First-principles data

gaseous WFCl3, name: trichlorofluorotungsten
functional: PBE0-D3(BJ)//ωB97X-D3(BJ)
remark: the singlet is spin-contaminated, so the true gap is probably about twice this
singlet–triplet electronic energy gap (E_S − E_T): 0.33 eV

AgSb3Zr5 (P63/mcm, no. 193), relaxed using the r2SCAN functional
functional: HSE06
Fermi velocity averaged over the Fermi surface: 4.54 ×10⁵ m/s

nitrided SiO2 on 4H-SiC(11-20), N atom (bonded to 3 Si at 1.70 to 1.81 Å; 1.7 Å from the defect's centre; 0.9 Å into the 4H-SiC from the interface) at a Si dangling bond (backed by two C and one N) (charge +1; 0.9 Å into the 4H-SiC from the interface) in a stack
functional: r²SCAN ΔSCF on HSE06 geometries
remark: atoms' shifts narrowly missed their lab check; one small model of the interface
N 1s core-level shift relative to the same atom in the defect-free structure: 1.05 eV

perovskite SrTiO3 with 1 Mg for Ti and 2 Nb for Ti in 4 formula units, lowest arrangement found, stress-free, space group P1, pseudocubic axes a ≤ b ≤ c
functional: PBEsol
remark: the same calculation in r2SCAN+rVV10 missed its lab check; functionals disagree on how polar it is; the cell is polar, so this may be a frozen ferroelectric's response; omits the quantum motion that keeps real SrTiO3 non-polar
frequency of the a-polarised soft phonon: 34 cm⁻¹
soft TO mode frequency for E ∥ b: 51 cm⁻¹
wavenumber of the soft transverse optical phonon polarised along c: 68 cm⁻¹
soft-mode fraction of the ionic dielectric constant along a: 0.52
proportion of the ionic dielectric response along b arising from the soft phonon: 0.22
soft-mode fraction of the ionic dielectric constant along c: 0.13

the reaction Hf(NH)* → HfN* + H* on Hf/N-terminated HfN(100)
functional: RPBE//rev-vdW-DF2
remark: the program warned about an electronic state; the barrier may be too low, as DFT didn't follow the whole path
energy barrier for the surface reaction from the adsorbed initial state: 0.94 eV

an interstitial O2 molecule in amorphous In-Ga-Zn oxide (In:Ga:Zn = 2:1:3), at a site beside a void where it rests at charge 0 as a triplet O2 molecule, with O bonded to no metal, and O bonded to Zn at 2.19 Å, Fermi level at the conduction band minimum, against O2 gas
functional: r2SCAN
remark: a learned potential made the glass; not checked against measurements, and a related check on crystals missed; without dispersion; one site in one model
E^f (q = 0): 0.79 eV
E^f (q = -1): 0.11 eV
E^f (q = -2): -0.23 eV

adsorbed BCl3 on rutile SnO2(110) after fluorination to 4.7 terminal plus 4.7 bridging F per nm², molecular adsorption, coverage 0.78 nm⁻²
functional: r²SCAN+rVV10
remark: at best metastable, as a reacted form is lower in r2SCAN+rVV10
q_ads (Bader, net): 0.04 e
vacuum level shift ΔE_vac due to adsorption: -0.11 eV

(111) face of silicon whose topmost atoms each carry a single fluorine atom, surface F atom (bonded to Si; level with the surface's top heavy atom; one of 9 alike)
functional: PBEsol ΔSCF on r²SCAN+rVV10 geometries
remark: an idealized termination
E_B(F 1s) (E_vac = 0, calibrated to one experimental line): 691.74 eV

otherwise chlorine-terminated Si(001)-2×1 surface, reaction Br* + H* → HBr(g) (recombinative desorption) at the two atoms of one dimer (Ge-Br and Ge-H), slab area 2.36 nm² per cell
functional: HSE06-D3(BJ)//r²SCAN+rVV10
remark: its k-points omit Γ, so the gap may be too wide
calculated thin-slab band gap including surface states before the reaction: 2.30 eV
vacuum-aligned highest occupied eigenvalue of the initial slab: -6.66 eV
slab LUMO energy relative to vacuum before the reaction step: -4.36 eV
calculated thin-slab band gap including surface states at the transition state: 2.09 eV
calculated E_gap (thin slab, incl. surface states, after reaction, any gas product removed): 1.65 eV
slab HOMO energy vs. vacuum after reaction (any gas-phase product removed): -6.48 eV

OH⁻ attack on a B(OH)2-NHSiH3 cluster representing SiBN with B–N bond rupture in aqueous medium, 3 extra explicit H2O, [etchant] = 1 M, associative pathway
functional: ωB97M-V/SMD//B3LYP-D4
remark: this method missed its lab check
ΔE_el(separated reactants → product complex): -76.2 kJ/mol

wurtzite AlN with Lu on 33.3% of the cation sites, stress-free, one quasi-random Al32Lu16N48 cell, single domain
functional: PBEsol
remark: not checked against measurements
stiffness coefficient C11: 269 GPa
stiffness coefficient C12: 136 GPa
stiffness coefficient C13: 125 GPa
stiffness coefficient C33: 209 GPa
stiffness coefficient C44: 84 GPa

gas-phase dissociation TiEt⁻ → Ti + C2H5⁻
functional: ωB97M-V//ωB97X-D3(BJ)
remark: not checked against measurements; a ground state's spin is unsure
ΔE of dissociation at 0 K: 2.81 eV

unimolecular decomposition of the free OsBr3 cation to Br + OsBr2⁺
functional: ωB97M-V//ωB97X-D3(BJ)
remark: not checked against measurements
ΔE of dissociation at 0 K: 3.00 eV

gas-phase reaction Al(CH3CH(CH2)CH3)2I → AlI + CH3CH(CH3)CH2CH2CH(CH3)CH3
functional: r²SCAN-D4//PBE0-D3(BJ)
remark: not checked against measurements
reaction enthalpy at 298 K: 112.0 kJ/mol

amorphous In-Ga oxide (In:Ga = 1:1), O atom (bonded to 3 In and 1 Ga; 3.19 Å from the defect) at an O vacancy (charge 0; the missing O was bonded to 1 In and 3 Ga; nearest metals In at 1.5 Å, Ga at 1.6 Å, Ga at 2.7 Å, Ga at 2.7 Å and Ga at 3.1 Å)
functional: LAK on r²SCAN geometries
remark: such values missed their lab check; a learned potential made the glass; includes a lasting rearrangement of the glass
¹⁷O C_Q: 3.36 MHz

substitutional gallium (Ga_Hf) near the interface in an amorphous HfO2-on-InGaZn4O7 stack, both layers amorphous, d = 6.1 Å from interface 1 into a-HfO2, local coordination 7 × O
functional: HSE06
remark: one site in one model
net spin moment, q = 0: 1 Bohr magnetons
d_min of the Ga atom (bond to O, q = 0): 1.87 angstrom
q_IAO(Ga), charge state 0: 1.04 e
Hirshfeld spin on the main spin-bearing atom, O, q = 0: 0.81 Bohr magnetons

isolated Ca⁰–Au⁰ atom pair, lowest state found, referenced to the free atoms
functional: scalar-relativistic PBE0
remark: not checked against measurements
V(r = 1.3 Å): 41.71 eV
V(r = 1.4 Å): 26.99 eV
V(r = 1.5 Å): 17.42 eV
V(r = 1.6 Å): 10.92 eV
V(r = 1.8 Å): 3.625 eV
V(r = 2 Å): 0.186 eV

reaction Co(tmeda)* → Co(CH3N(CH3)CH2CHN(CH3)CH3)* + H* on Co(0001), tmeda: tetramethylethylenediamine
functional: rev-vdW-DF2
remark: this method puts whole depositions too far uphill
reaction energy for separately adsorbed reactants and products: 0.38 eV

O⁻ formation from gaseous BOF by electron-induced ion-pair dissociation, leaving BF⁺
functional: B2GP-PLYP-D3(BJ)//ωB97X-D3(BJ)
remark: not checked against measurements
0 K thermochemical threshold energy: 16.96 eV

the gas-phase reaction AlMe2(NEtMe) → AlHMe2 + MeN=CHMe
functional: ωB97M(2)//PBE0-D3(BJ)
remark: not checked against measurements; the saddle lies below the separated products
enthalpy of activation at 298 K (one step): 149.5 kJ/mol

Si(001)/Si2N2O system, Si dangling bond (backed by three Si, a centre of the Pb family) near the interface, 0.8 Å into the Si from interface 1, total charge 0, reaction: Si• + NH3 → Si-NH2 + H
functional: HSE06
remark: one path at one site in one model; the bonds that change differ from those named; the released atom ends up bonded, not free; not checked against measurements
energy of the transition state with respect to the neutral dangling bond plus free NH3: 1.69 eV

H interstitial in amorphous In-Ga-Zn-O (In:Ga:Zn = 2:1:1), E_F at the CBM, referenced to ½H2
functional: HSE06
remark: a learned potential made the glass; not checked against measurements; some of its traps are shallow in r2SCAN, and may ionise in a larger cell
site-to-site variation (standard deviation) of ΔH_f for the defect with charge -1: 0.44 eV

C2/m CuAl(001), Cu termination, smooth bare surface, cut with its top layer 1.33 Å above the next (Al/Cu) layer, primitive surface cell, cell with β = 125°
functional: r2SCAN
remark: not checked against measurements
fraction of electrons undergoing interband reflection: 0.31

V_O with added N near the a-Al2O3/a-InGa3Zn2O8 interface, d_int = 5.2 Å (in a-Al2O3, from interface #1)
functional: HSE06
remark: one site in one model; this method missed its lab check
A_iso(14N) of the atom with the highest spin population, q = +3: 31.4 MHz